Computed values

IrPS [P2₁3], N at the S position (N_S), under the most favorable growth conditions for the defect by r²SCAN with HSE06 band edges → formation energy in the +1 charge state with the Fermi level at the valence band maximum 3.39 eV, formation energy in the 0 charge state with the Fermi level at the valence band maximum 2.89 eV, formation energy in the -1 charge state with the Fermi level at the valence band maximum 3.56 eV
strontium palladium oxide (Sr₂PdO₃) [Immm], (101) surface plane, top layer Sr, then O by r²SCAN → average surface stress (fxx + fyy)/2 (positive in tension) 0.5 N/m
CsAg5Te3 [P42/mnm], Nd on Ag's site, site 4g at 0.18 0.82 0 by DD-RSH-CAM (remark: further charges may be stable; 4f levels left out) → ε(2+/+) − Ev 0.63 eV, Ec − ε(2+/+) 0.05 eV, ε(+/0) − Ev 0.67 eV, Ec − ε(+/0) 0.01 eV
monoclinic AlNbO₄, (001) surface plane, top layer 2 O, then Al by r²SCAN → shift of the outer O atoms toward the vacuum, relative to the slab midplane 0.02 angstrom
yttrium scandium oxide (YScO₃) [P6₃cm], Zr at the Y position (Zr_Y), position 2a, x/a = 0, y/b = 0, z/c = 0 by r²SCAN with HSE06 band edges (remark: further charges may be stable) → no. of unpaired electrons for defect charge +1 0.00, no. of unpaired electrons for defect charge 0 1
intermetallic HfPtAl [P6̄2c], (0001) surface plane, top layer Hf₃Pt, then Pt and, on the other side, top layer Pt, then 3 Al by r²SCAN → averaged surface energy E_surf 2.14 J/m², average tensile surface stress (τ11 + τ22)/2 2.0 N/m
rhombohedral YOF [R3̄m], K hopping between interstitial positions, 1+ charge state by HSE → migration energy barrier Em parallel to the (0 0 1) plane 2.52 eV
cadmium tin fluoride (CdSnF₆) [R3̄], Li at the Cd position (Li_Cd), under the most favorable growth conditions for the defect by r²SCAN with HSE06 band edges (remark: further charges may be stable) → formation energy in the +1 charge state with the Fermi level at the valence band maximum 1.89 eV, formation energy in the 0 charge state with the Fermi level at the valence band maximum 1.03 eV, formation energy in the -1 charge state with the Fermi level at the valence band maximum 3.57 eV